Ti3Pt4Sb4 (space group I-42m, #121) by HSE06+SOC -> undoped carriers of each sign (600 K) 4.8e+14 per cm³
amorphous germanium-antimony-tellurium (36 at.% Ge, 28 at.% Sb and 36 at.% Te) by r2SCAN with HSE06's shift (remark: a learned potential made the glass; this method failed a lab check: Tauc gap, between like materials) -> computed Tauc gap 0.373 eV
AgMnO4 (space group P21/c), Mo on Mn's site by r2SCAN with HSE06 band edges -> transition level above valence band (0/-1) 0.17 eV, transition level below conduction band (0/-1) 1.27 eV
SrMo(BO3)2 (space group R-3, #148) by r2SCAN+SOC -> orbital moments (spins along c, Mo) -0.052 μB, orbital moments (spins along a, Mo) -0.125 μB
EuSn2I6 (space group R-3m) by r2SCAN+U -> Curie temperature 4.0 K, mean field temperature 8.4 K, Curie Weiss temperature 8.4 K, magnon bandwidth 0.93 meV
Fe4CoSiB2 (space group I4/mcm, #140) by r2SCAN+SOC -> orbital moments (spins along c, Fe) 0.052 μB, orbital moments (spins along c, Si) -0.002 μB, orbital moments (spins along c, B) -0.002 μB, orbital moments (spins along a, Fe) 0.049 μB
Zr4TiFe5 (space group P4/mmm, #123) by r2SCAN+SOC -> magnetic anisotropy constant -0.11 MJ/m³, magnetic anisotropy energy -0.022 meV per magnetic atom
La6TcCl10 (space group P1) by r2SCAN+rVV10 -> energy of formation -2.28 eV/atom
Cu2MgO4 (space group Cmcm) by DFT (r2SCAN) -> slowest magnon speed 36 km/s
RuOBrCl (space group Imm2, #44) by r2SCAN+rVV10 -> electrons per atom (filled shells, Cl 3p) 5.3, band centre from the valence band top (filled shells, Cl 3p) -3.50 eV
CuAu-ordered GaAlN2 by DFT (r2SCAN) -> refractive indices for light polarised (across c) 2.198, refractive indices for light polarised (along c) 2.194
CaGaGe (space group P63/mmc, #194) by r2SCAN+SOC (remark: The undoped crystal's own electrons and holes change the coefficient by 10 μV/K or more up to 10²¹ per cm³ at 300 K, up to 10²¹ at 600 K and up to 10²¹ at 900 K, and the second set's often at heavier doping and lower temperature too. Those values, of which some even have their sign reversed, hang on the overlap, and on giving electrons and holes the same relaxation time. r2SCAN can close a real gap. HSE06 gives these bands no gap) -> undoped Seebeck coefficient with scattering by density of states (300 K) -1 μV/K
Rh3Se8–BAs(110) interface by DFT (r2SCAN) -> interface energy 1.14 J/m²
FePtSe4 (space group C2/m, #12) by r2SCAN+rVV10 -> field gradient Vzz (Fe) 12.0 ×10²¹ V/m², field gradient's asymmetry (Fe) 0.16
β-WO3 (space group Pbcn, #60), chlorine-on-oxygen substitution, position 8d, fractional coordinates 0.22, 0.49, 0.01, growth limit with the lowest E_form for this defect by r2SCAN with HSE06 band edges (remark: further charges may be stable) -> formation energy with Fermi level at valence band top (charge 0) 1.02 eV
NiPd2 (space group Pnma, #62) by DFT (r2SCAN) -> states at the Fermi level per eV per atom of its element (Ni 3d) 0.84, states at the Fermi level per eV per atom of its element (Pd 4d) 0.49
Cu3O3F (space group P-1, #2) by DFT (r2SCAN) -> Neel temperature 43 K
LaAuSn (space group P63/mmc) by DFT (r2SCAN) -> quadrupole coupling size (Au) 484 MHz, highest NQR line (Au) 242 MHz
Cs4Au3 (space group I-43d, #220), 197Au Mössbauer parameters by DFT (r2SCAN) -> quadrupole splitting (Au) -0.08 mm/s, field gradient Vzz (Au) -0.77 ×10²¹ V/m², field gradient's asymmetry (Au) 0.00
Fe3Co4Zn (space group P4/mmm) by r2SCAN+SOC -> magnetic anisotropy constant -0.40 MJ/m³, magnetic anisotropy energy -0.032 meV per magnetic atom
SrMg2BiSb (space group P3m1, #156) by r2SCAN+rVV10 and r2SCAN -> hole polaron mass 0.49 m_e
Tl3TbBi2S6 (space group C2/m, #12) by hybrid DFT (HSE06) (remark: 4f levels left out) -> computed band gap with spin-orbit coupling 1.17 eV, computed least direct gap with spin-orbit coupling 1.59 eV
CaAgSb (space group Pnma, #62) by GW (G₀W₀@HSE06) -> computed least direct gap 1.01 eV, computed band gap with spin-orbit coupling 0.67 eV, computed least direct gap with spin-orbit coupling 0.94 eV
amorphous Sr0.8Al0.2O1.1 on GaN by r2SCAN with hybrid band edges (remark: a learned potential made the glass; this method missed its lab check) -> hole barrier 0.417 eV
LaIr3Si2 (space group P6/mmm) by DFT (r2SCAN) -> field gradient Vzz (Ir) 10.0 ×10²¹ V/m², field gradient's asymmetry (Ir) 0.62
Ca3AuAl3Sn2 (space group P-62m, #189), 197Au Mössbauer parameters by DFT (r2SCAN) -> quadrupole splitting (Au) -0.11 mm/s, field gradient Vzz (Au) -1.04 ×10²¹ V/m², field gradient's asymmetry (Au) 0.00
Rb2As2P (space group Fmmm) by r2SCAN+rVV10 shifted to the HSE06 gap -> direct absorption at 589 nm 46 per μm
SrAg2SiSe3S (space group P1, #1) by r2SCAN+rVV10 -> rms displacement at 298 K (Si, a) 0.100 Å, rms displacement at 298 K (Si, b) 0.100 Å, rms displacement at 298 K (Si, c) 0.101 Å, rms displacement at 298 K (Se, a) 0.121 Å, rms displacement at 298 K (Se, b) 0.116 Å, rms displacement at 298 K (Se, c) 0.113 Å
Ni4IrPt5 (space group P4/mmm, #123) by DFT (r2SCAN) -> field gradient Vzz (Ir) 1.53 ×10²¹ V/m², field gradient's asymmetry (Ir) 0.00, quadrupole coupling size (Ir) 30.2 MHz, highest NQR line (Ir) 15.1 MHz
Hf2FeRu (space group P4/mmm, #123) by r2SCAN+SOC -> orbital moments (spins along c, Fe) 0.010 μB
Bi4V2O11 (space group P-1), Cl on O's site, site 2i at 0.02 0.76 0.49, in the growth that favours it most by r2SCAN with HSE06 band edges (remark: further charges may be stable) -> formation energy with Fermi level at valence band top (charge +1) -0.56 eV
KHg(CN)2I (space group Cmcm) by r2SCAN+rVV10 -> field gradient Vzz (Hg) -85.9 ×10²¹ V/m², field gradient's asymmetry (Hg) 0.08